We ran PBEsol (partly with r2SCAN force constants) + T-matrix and Boltzmann transport on a P interstitial defect (Pᵢ) in 4H-carborundum [P6₃mc, hexagonal] (polytype 4H, defect charge +3, defect conc. 1E20/cm3, excl. free-carrier scattering) (remark: the same calculation in r2SCAN missed its lab check on dopants that give free carriers; the defect's scattering is probably a little low; from a small supercell, whose images affect the defect strongly; the force constants are rough) and found that its phonon thermal conductivity normal to the c-axis at 300 K is 248 W m⁻¹ K⁻¹ and its κL ∥ c at 300 K is 214 W m⁻¹ K⁻¹.
We ran HSE06 (partly with r2SCAN force constants) + T-matrix and Boltzmann transport on a Ce substitutional (CeC) in cubic diamond (carbon) (q = +2, no scattering by free electrons or holes) (remark: the same calculation in r2SCAN missed its lab check on dopants that give free carriers; from a small supercell, whose images affect the defect strongly) and found that its lattice thermal conductivity at 300 K for a defect concentration of 1 × 10¹⁷ cm⁻³ is 2570 W m⁻¹ K⁻¹, its lattice thermal conductivity (LTC) with 1 × 10^18 defects/cm^3 at T = 300 K is 2300 W m⁻¹ K⁻¹, its 300 K lattice thermal conductivity at a defect density of 1E19 cm-3 is 1380 W m⁻¹ K⁻¹ and its lattice thermal conductivity at 300 K for a defect concentration of 1 × 10²⁰ cm⁻³ is 400 W m⁻¹ K⁻¹.